Calculated properties

When monoclinic aluminum indium gallium arsenide AlInGa4As6 [#8] (ε_biax = +3.6% in the (001) plane) is calculated with DFT-PBEsol, the lowest optical-branch frequency at the BZ center (negative for an imaginary mode) is 55.01 cm^-1.
When tetragonal dysprosium titanium silicide DyTiSi [#129] is calculated with MACE-MPA-0 (machine-learned potential), the lowest optical-branch frequency at the BZ center (negative for an imaginary mode) is 92.27 cm^-1.
We ran rVV10 on orthorhombic SnSO4 [#62] (external pressure of 9 GPa) and found that its lowest optical-branch frequency at the BZ center (negative for an imaginary mode) is 39.11 cm^-1.
We ran optB88-vdW on hexagonal tungsten molybdenum telluride WMoTe4 [#187] (ε_biax = +1.5% in the (0001) plane) and found that its lowest optical-branch frequency at the BZ center (negative for an imaginary mode) is 19.36 cm^-1.
When lonsdaleite (C) [#194] (ε_biax = -1% in the (0001) plane) is calculated with MACE-MPA-0 (machine-learned potential), the lowest optical-branch frequency at the BZ center (negative for an imaginary mode) is 568.5 cm^-1.
When trigonal Sn3SiO8 [#156] is calculated with rigid-ion Morse (force field), the lowest optical-branch frequency at the BZ center (negative for an imaginary mode) is -117.4 cm^-1.
When orthorhombic Ga5P3As2 [#44] is calculated with GFN1-xTB (tight binding), the lowest optical-branch frequency at the BZ center (negative for an imaginary mode) is 59.65 cm^-1.
When PbBi2Te4 [I-4m2] is calculated with PET-OMat-S (machine-learned potential), the lowest optical-branch frequency at the BZ center (negative for an imaginary mode) is -78.27 cm^-1.
We ran DFT-PBE on tetragonal calcium palladium phosphide CaPd2P2 [#139] and found that its lowest optical-branch frequency at the BZ center (negative for an imaginary mode) is 70.75 cm^-1.
When GeSiC2 [P-6m2] is calculated with rev-vdW-DF2, the lowest optical-branch frequency at the BZ center (negative for an imaginary mode) is 44.76 cm^-1.
When tetragonal TeSe2 [#96] is calculated with DFT-PBE, the lowest optical-branch frequency at the BZ center (negative for an imaginary mode) is 32.89 cm^-1.
When trigonal ytterbium magnesium antimonide YbMg2Sb2 [#164] (+1.5% (0001) biaxial strain, out-of-plane dimension fixed) is calculated with DFT-PBEsol, the lowest optical-branch frequency at the BZ center (negative for an imaginary mode) is 77.09 cm^-1.
We ran DFT-PBE on orthorhombic SrZnOTe [#63] and found that its lowest optical-branch frequency at the BZ center (negative for an imaginary mode) is -202.9 cm^-1.
We ran PET-OMat-S (machine-learned potential) on orthorhombic LaPt2GeSi [#25] and found that its lowest optical-branch frequency at the BZ center (negative for an imaginary mode) is 44.69 cm^-1.
We ran PET-OMat-S (machine-learned potential) on CoSb3 [Im-3] and found that its lowest optical-branch frequency at the BZ center (negative for an imaginary mode) is 77.46 cm^-1.
We ran DFT-PBE on orthorhombic GeSiO4 [#65] (+0.5% uniaxial strain parallel to [100]) and found that its lowest optical-branch frequency at the BZ center (negative for an imaginary mode) is 186.2 cm^-1 and its orientationally averaged electronic relative permittivity εr,∞ is 3.946.
When anti-Ruddlesden-Popper Sr4P2O [#139] is calculated with SevenNet-l3i5 (machine-learned potential), the lowest optical-branch frequency at the BZ center (negative for an imaginary mode) is 27.50 cm^-1.
When hexagonal Hf-Zr compound HfZr [#187] (ε_biax = +2% in the (0001) plane) is calculated with DFT-PBEsol, the lowest optical-branch frequency at the BZ center (negative for an imaginary mode) is 85.49 cm^-1.
When a sheet of InGaS2 (+2% biaxial strain in its plane) is calculated with PET-MAD-S 1.6 (machine-learned potential), the lowest optical-branch frequency at the BZ center (negative for an imaginary mode) is 53.00 cm^-1.
When monoclinic PbMg2SeTe2 [#8] (with the lattice vectors of PbCd2SeTe2) is calculated with DFT-PBEsol, the lowest optical-branch frequency at the BZ center (negative for an imaginary mode) is 17.37 cm^-1, the orientationally averaged electronic relative permittivity εr,∞ is 7.230 and the mean long-wavelength refractive index is 2.689.
We ran DFT-PBEsol on the aluminum nitride AlN (-0.75% uniaxial strain parallel to [11-20]) and found that its lowest optical-branch frequency at the BZ center (negative for an imaginary mode) is 233.1 cm^-1 and its orientationally averaged electronic relative permittivity εr,∞ is 4.558. As measured, unstrained AlN (P63mc) has an electronic permittivity of 4.6.
When HfZrN2 [P-6m2] (-2.4% biaxial strain in the (0001) plane) is calculated with DFT-PBEsol, the lowest optical-branch frequency at the BZ center (negative for an imaginary mode) is 166.7 cm^-1.
We ran CHGNet 0.3.0 (machine-learned potential) on rutile NiF2 (ε_biax = +3% in the (001) plane) and found that its lowest optical-branch frequency at the BZ center (negative for an imaginary mode) is 68.66 cm^-1.
When tetragonal lead hafnium tin oxide Pb2HfSnO6 [#123] (external pressure of 5 GPa) is calculated with SevenNet-0 (machine-learned potential), the lowest optical-branch frequency at the BZ center (negative for an imaginary mode) is -104.7 cm^-1.